Calculated properties

Nb on Hf's site next to interstitial O in monoclinic HfO2 (space group P21/c) (charge -2, spin 1/2, about C1 symmetry, nucleus: Hf with 7 O at 2.03 to 2.33 Å, 3.41 Å from the atom with the most spin) was studied in r2SCAN on HSE06 geometries, where its net unpaired spin inside the atomic Voronoi polyhedron equals 0.004 electrons.
Nb on Si's site in 4H-SiC (space group P63mc) (4H polytype, charge 0, spin 1/2, on the quasi-cubic site of Si, about C1 symmetry, nucleus: Si with 4 C at 1.86 to 1.90 Å, 3.22 Å from the atom with the most spin) was studied in PBEsol on HSE06 geometries (remark: not fully relaxed), where its net unpaired spin inside the atomic Voronoi polyhedron equals 0.014 electrons.